DFT results

HfZrO4 (space group Pc), F on O's site next to W on Hf's site, polar orthorhombic phase, Hf and Zr in alternate (001) planes, charge -1, spin 1, on the O site with 2 Hf and 1 Zr at a mean 2.11 Å, about C1 symmetry, nucleus: O with 2 Zr at 2.13 to 2.25 Å, 1 W at 2.15 Å and 1 Hf at 2.21 Å, 2.15 Å from the atom with the most spin by HSE => smallest-magnitude principal value of the ¹⁷O hyperfine tensor 2.21 MHz, ¹⁷O principal hyperfine coupling constant (middle by magnitude) -3.75 MHz, ¹⁷O principal hyperfine coupling constant (largest in magnitude) -6.96 MHz, core-polarisation term of the isotropic ¹⁷O HFCC 2.28 MHz
amorphous gallium zinc oxide with an atomic Ga:Zn ratio of 1:5, O atom (bonded to 3 Ga; 2.82 Å from the defect) at an O vacancy holding one H (charge -1; as H on metal; the missing O was bonded to 2 Ga and 1 Zn; nearest metals Ga at 1.6 Å, Zn at 2.0 Å, Ga at 2.9 Å, Zn at 3.0 Å and Zn at 3.3 Å) by r²SCAN (remark: such values missed their lab check; a learned potential made the glass; metals trap two of the electrons, and in HSE06 such forms are almost never as stable as charge +1) => ¹⁷O C_Q 5.79 MHz, electric-field-gradient (EFG) asymmetry η 0.43
gallium arsenide, O replacing As complexed with an As antisite on the Ga site (O_As–As_Ga), charge 0, spin 1/2, about C3v symmetry, nucleus: As with 3 Ga at 2.45 to 2.48 Å and 1 As at 2.49 Å, 2.49 Å from the atom with the most spin, mean of 3 alike by HSE (remark: this charge is never the stable one; the cell is far too small for this state; the isotropic part lacks core polarization; in a test radical the isotropic part was over 25% off the all-electron value) => isotropic part of the ⁷⁵As hyperfine interaction 124 MHz, ⁷⁵As dipolar hyperfine coupling A_dip (A∥ = A_iso + 2A_dip) 7.31 MHz
h-boron nitride, O replacing N complexed with C replacing N (O_N–C_N), at the measured lattice, charge 0, atom: C with 3 B at 1.43 to 1.48 Å, part of the defect by r2SCAN ΔSCF (remark: such values missed their lab check) => C 1s binding energy minus that of carbon substituting for nitrogen in charge state -1 1.36 eV, C 1s initial-state CLS vs. C_N (q = -1) 1.30 eV, final-state screening term in ΔE_B(C 1s) relative to C_N(q = -1) 0.06 eV
unsupported 6-cation-layer slab model of the rutile (P42/mnm) TiO2 (110) surface, (2×1) slab cell, clean, 1 Be-for-Ti substitution and 1 V_O per 38 Å² surface unit cell, dopants in the surface cation plane by r2SCAN on r2SCAN+rVV10 geometries (remark: not checked against measurements) => solution energy (taking up wurtzite BeO and giving off rutile TiO2) 1.290 eV per Be, dopant-induced shift in the vacuum-level step ΔE_vac (dopant side minus far side) 0.10 eV
TS3 structure for aqueous OH⁻ cleavage of the Si-Si bond of the silicon cluster model Si(SiH3)(OH)2-SiH3, 4 further explicit waters, etchant at 1 mol/L, associative path; at this point: H transfer by ωB97M-V/SMD//B3LYP-D4 => partial charge on the central Si from IAO population analysis 1.49 e, IAO charge on the leaving Si -0.01 e
sinoite (disilicon dinitride oxide), O antisite on the N site complexed with B replacing Si (O_N–B_Si), charge -1, spin 1/2, about C1 symmetry, nucleus: O with 2 Si at 1.60 to 1.64 Å, 2.92 Å from the atom with the most spin by DD-PBE0 on HSE06 geometries (remark: this charge is never the stable one) => ¹⁷O isotropic hyperfine coupling constant -51.8 MHz, anisotropic ¹⁷O hyperfine coupling constant b (A∥ = a + 2b) -8.30 MHz, C_Q(¹⁷O) -5.19 MHz, spin-up minus spin-down electron count in the atom's Voronoi cell 0.073 electrons
CH3I surface species on ScSi(010) with Sc and Si in the topmost layer (axis lengths c < a < b) by detailed balance with unit sticking on r2SCAN+rVV10//rev-vdW-DF2 (remark: the same calculation in rev-vdW-DF2 missed its lab check on binding energies) => log10(k_d/s⁻¹) for desorption at 200 °C 5.5, log10(k_d/s⁻¹) for desorption at 300 °C 7.0, log10(k_d/s⁻¹) for desorption at 400 °C 8.1
Sn-doped (20-21)[1-210] symmetric tilt GB in hcp Ru, most favorable segregation site, 1 solute per 0.72 nm² by r²SCAN => r_min(Sn–Ru) measured from the solute 2.74 Å, net atomic charge of the Sn solute (Bader) 0.60 e, site volume of the Sn solute from Voronoi tessellation 15.7 Å^3
post-reactive complex in the gas-phase reaction of Ir(CH3O)2F4 with CH3OH to give Ir(CH3O)3F3 and HF, 2S + 1 = 4 by r2SCAN-D4//ωB97X-D3(BJ) (remark: not checked against measurements; strong spin-orbit coupling is left out) => ΔH_298 with respect to the isolated reactants -66.6 kJ mol⁻¹
reaction Ir(CH2CHCHCH2)(Cp)* → Ir(cyclo[CCHCHCHCH])(CH2CHCHCH2)* + H* on Ir(111) precovered with 5.6 NH per nm², cell cross-section 1.61 nm^2 by rev-vdW-DF2 (remark: this method missed its lab check on clean surfaces' barriers; the layer has a lower arrangement that the search missed; counts from the reactant's rearranged layer; the top may be too high, as its layer is in a higher form than the reactant's; the search may have missed a lower arrangement of the layer; any barrier to entering the layer is left out) => E_a,app (from the gas-phase reactant) -0.22 eV
VSi2 (space group P6222), free-standing 0.41 nm thick (10-11) film, 9 atomic layers, both faces Si-terminated and cut 0.60 Å above the next Si layer by PBEsol on rescaled r2SCAN geometries => max. site magnetic moment 0.82 μB, min. on-site moment μ_min (negative if antiparallel to μ_max) -0.01 μB, sum of local magnetic moments per 11-atom cell 1.08 μB